compound, method, remark, result
In0.125Al0.875As/AlAs on GaAs(001), HSE06+SOC, -, CBM of AlAs relative to In₀.₁₂₅Al₀.₈₇₅As -0.0369 eV; VBM of In₀.₁₂₅Al₀.₈₇₅As relative to AlAs 0.139 eV; calculated band gap E_g of In₀.₁₂₅Al₀.₈₇₅As 1.87 eV; calculated band gap E_g of AlAs 1.97 eV
"β-(AlₓGa₁₋ₓ)₂O₃ (x = 0.125)/β-Al₀.₇₅In₀.₅Ga₀.₇₅O₃ interface, coherently strained to (010)-oriented β-Al₀.₇₅In₀.₅Ga₀.₇₅O₃", a dielectric-dependent hybrid+SOC, -, CBM of β-Al₀.₇₅In₀.₅Ga₀.₇₅O₃ relative to β-Al₀.₂₅Ga₁.₇₅O₃ -0.159 eV; calculated band gap E_g of β-Al₀.₂₅Ga₁.₇₅O₃ 5.06 eV; calculated band gap E_g of β-Al₀.₇₅In₀.₅Ga₀.₇₅O₃ 4.95 eV
Zn0.625Cd0.375Se/ZnS0.3125Te0.6875 on InP(001), HSE06+SOC, -, CBM of ZnS₀.₃₁₂₅Te₀.₆₈₇₅ relative to Zn₀.₆₂₅Cd₀.₃₇₅Se 0.609 eV; VBM of Zn₀.₆₂₅Cd₀.₃₇₅Se relative to ZnS₀.₃₁₂₅Te₀.₆₈₇₅ -0.653 eV; calculated band gap E_g of Zn₀.₆₂₅Cd₀.₃₇₅Se 1.80 eV; calculated band gap E_g of ZnS₀.₃₁₂₅Te₀.₆₈₇₅ 1.75 eV
"Cd₀.₀₆₂₅Mg₀.₉₃₇₅Se₀.₆₈₇₅Te₀.₃₁₂₅/AlSb interface, coherently strained to (110)-oriented InAs", HSE06+SOC, this method failed a lab check: barrier for electrons, CBM of AlSb relative to Cd₀.₀₆₂₅Mg₀.₉₃₇₅Se₀.₆₈₇₅Te₀.₃₁₂₅ 0.310 eV
"ZnₓCd₁₋ₓSe (x = 0.5)/Zn₀.₅₆₂₅Cd₀.₃₁₂₅Mg₀.₁₂₅Se₀.₃₇₅Te₀.₆₂₅ interface, coherently strained to (001)-oriented InP", HSE06+SOC, -, CBM of Zn₀.₅₆₂₅Cd₀.₃₁₂₅Mg₀.₁₂₅Se₀.₃₇₅Te₀.₆₂₅ relative to Zn₀.₅Cd₀.₅Se 0.563 eV; VBM of Zn₀.₅Cd₀.₅Se relative to Zn₀.₅₆₂₅Cd₀.₃₁₂₅Mg₀.₁₂₅Se₀.₃₇₅Te₀.₆₂₅ -0.681 eV; calculated band gap E_g of Zn₀.₅Cd₀.₅Se 1.75 eV; calculated band gap E_g of Zn₀.₅₆₂₅Cd₀.₃₁₂₅Mg₀.₁₂₅Se₀.₃₇₅Te₀.₆₂₅ 1.63 eV
In0.3125Ga0.6875As/AlP on GaAs(001), HSE06+SOC, -, CBM of AlP relative to In₀.₃₁₂₅Ga₀.₆₈₇₅As -0.0169 eV; VBM of In₀.₃₁₂₅Ga₀.₆₈₇₅As relative to AlP 1.02 eV; calculated band gap E_g of In₀.₃₁₂₅Ga₀.₆₈₇₅As 0.878 eV; calculated band gap E_g of AlP 1.89 eV
"InₓAl₁₋ₓAs (x = 0.3125)/GaAs₁₋ₓSbₓ (x = 0.3125) interface, coherently strained to (110)-oriented InP", HSE06+SOC, -, CBM of GaAs₀.₆₈₇₅Sb₀.₃₁₂₅ relative to In₀.₃₁₂₅Al₀.₆₈₇₅As -0.428 eV; VBM of In₀.₃₁₂₅Al₀.₆₈₇₅As relative to GaAs₀.₆₈₇₅Sb₀.₃₁₂₅ -0.655 eV; calculated band gap E_g of In₀.₃₁₂₅Al₀.₆₈₇₅As 1.63 eV; calculated band gap E_g of GaAs₀.₆₈₇₅Sb₀.₃₁₂₅ 0.549 eV
"AlSb/InₓGa₁₋ₓSb (x = 0.1875) interface, coherently strained to (001)-oriented AlSb", HSE06+SOC, -, CBM of In₀.₁₈₇₅Ga₀.₈₁₂₅Sb relative to AlSb -0.655 eV; VBM of AlSb relative to In₀.₁₈₇₅Ga₀.₈₁₂₅Sb -0.500 eV; calculated band gap E_g of AlSb 1.54 eV; calculated band gap E_g of In₀.₁₈₇₅Ga₀.₈₁₂₅Sb 0.387 eV
"Zn₀.₂₅Mg₀.₇₅S₀.₆₈₇₅Te₀.₃₁₂₅/HgₓMg₁₋ₓSe (x = 0.5625) interface, coherently strained to (001)-oriented MgS₀.₅₆₂₅Te₀.₄₃₇₅", HSE06+SOC, -, CBM of Hg₀.₅₆₂₅Mg₀.₄₃₇₅Se relative to Zn₀.₂₅Mg₀.₇₅S₀.₆₈₇₅Te₀.₃₁₂₅ -1.47 eV; VBM of Zn₀.₂₅Mg₀.₇₅S₀.₆₈₇₅Te₀.₃₁₂₅ relative to Hg₀.₅₆₂₅Mg₀.₄₃₇₅Se 0.0141 eV; calculated band gap E_g of Zn₀.₂₅Mg₀.₇₅S₀.₆₈₇₅Te₀.₃₁₂₅ 2.61 eV; calculated band gap E_g of Hg₀.₅₆₂₅Mg₀.₄₃₇₅Se 1.15 eV
GaAs/Al0.75Ga0.25As0.625P0.375 on GaAs(001), HSE06+SOC, -, CBM of Al₀.₇₅Ga₀.₂₅As₀.₆₂₅P₀.₃₇₅ relative to GaAs 0.0509 eV; VBM of GaAs relative to Al₀.₇₅Ga₀.₂₅As₀.₆₂₅P₀.₃₇₅ 0.555 eV; calculated band gap E_g of GaAs 1.30 eV; calculated band gap E_g of Al₀.₇₅Ga₀.₂₅As₀.₆₂₅P₀.₃₇₅ 1.91 eV
In0.5Al0.5As0.9375Sb0.0625/In0.375Al0.625As0.75Sb0.25 on InP(001), HSE06+SOC, -, CBM of In₀.₃₇₅Al₀.₆₂₅As₀.₇₅Sb₀.₂₅ relative to In₀.₅Al₀.₅As₀.₉₃₇₅Sb₀.₀₆₂₅ 0.267 eV; VBM of In₀.₅Al₀.₅As₀.₉₃₇₅Sb₀.₀₆₂₅ relative to In₀.₃₇₅Al₀.₆₂₅As₀.₇₅Sb₀.₂₅ -0.214 eV; calculated band gap E_g of In₀.₅Al₀.₅As₀.₉₃₇₅Sb₀.₀₆₂₅ 1.27 eV; calculated band gap E_g of In₀.₃₇₅Al₀.₆₂₅As₀.₇₅Sb₀.₂₅ 1.32 eV
"In₀.₁₂₅Al₀.₈₁₂₅Ga₀.₀₆₂₅As₀.₆₈₇₅P₀.₃₁₂₅/AlₓGa₁₋ₓAs (x = 0.5625) interface, coherently strained to (110)-oriented GaP₀.₈₇₅Sb₀.₁₂₅", HSE06+SOC, -, CBM of Al₀.₅₆₂₅Ga₀.₄₃₇₅As relative to In₀.₁₂₅Al₀.₈₁₂₅Ga₀.₀₆₂₅As₀.₆₈₇₅P₀.₃₁₂₅ 0.185 eV; VBM of In₀.₁₂₅Al₀.₈₁₂₅Ga₀.₀₆₂₅As₀.₆₈₇₅P₀.₃₁₂₅ relative to Al₀.₅₆₂₅Ga₀.₄₃₇₅As -0.257 eV; calculated band gap E_g of In₀.₁₂₅Al₀.₈₁₂₅Ga₀.₀₆₂₅As₀.₆₈₇₅P₀.₃₁₂₅ 1.64 eV; calculated band gap E_g of Al₀.₅₆₂₅Ga₀.₄₃₇₅As 1.56 eV
Si/Si0.875Sn0.125 on Ge(110), HSE06+SOC, -, CBM of Si₀.₈₇₅Sn₀.₁₂₅ relative to Si 0.128 eV; VBM of Si relative to Si₀.₈₇₅Sn₀.₁₂₅ -0.155 eV; calculated band gap E_g of Si 0.845 eV; calculated band gap E_g of Si₀.₈₇₅Sn₀.₁₂₅ 0.817 eV
"β-Al₀.₂₅In₀.₂₅Ga₁.₅O₃/β-Ga₂O₃ interface, coherently strained to (2̄01)-oriented β-Al₀.₂₅Ga₁.₇₅O₃", a dielectric-dependent hybrid+SOC, -, CBM of β-Ga₂O₃ relative to β-Al₀.₂₅In₀.₂₅Ga₁.₅O₃ -0.0863 eV; calculated band gap E_g of β-Al₀.₂₅In₀.₂₅Ga₁.₅O₃ 5.08 eV; calculated band gap E_g of β-Ga₂O₃ 5.12 eV
"Al₀.₂₅Ga₀.₇₅As₀.₁₈₇₅Sb₀.₈₁₂₅/AlₓGa₁₋ₓSb (x = 0.25) interface, coherently strained to (110)-oriented GaSb", HSE06+SOC, -, CBM of Al₀.₂₅Ga₀.₇₅Sb relative to Al₀.₂₅Ga₀.₇₅As₀.₁₈₇₅Sb₀.₈₁₂₅ 0.275 eV; VBM of Al₀.₂₅Ga₀.₇₅As₀.₁₈₇₅Sb₀.₈₁₂₅ relative to Al₀.₂₅Ga₀.₇₅Sb -0.0639 eV; calculated band gap E_g of Al₀.₂₅Ga₀.₇₅As₀.₁₈₇₅Sb₀.₈₁₂₅ 0.675 eV; calculated band gap E_g of Al₀.₂₅Ga₀.₇₅Sb 0.886 eV
SrSn0.75Ge0.25O3/LaAlO3 on NdGaO3(001), a dielectric-dependent hybrid+SOC, this method failed a lab check: barrier for electrons, CBM of LaAlO₃ relative to SrSn₀.₇₅Ge₀.₂₅O₃ 1.67 eV